First-principles data

According to rev-vdW-DF2, splitting of chemisorbed W(CH₃NCH₂) into a tungsten adatom and adsorbed CH₃NCH₂ on W(110) (remark: this method puts whole depositions too far uphill) has a reaction energy (each species adsorbed separately) of -0.31 eV.